Calculated properties

| crystal | system | functional | remark | segregation energy from its most stable site in bulk Cu (negative if bound) (most stable site) [eV] |
|---|---|---|---|---|
| Cl-doped Σ7 (321)[1̄11] symmetric tilt grain boundary of fcc Cu | 1.05 solute atoms per nm² | DFT-PBEsol | the same calculation in r2SCAN missed its lab check | -0.93 |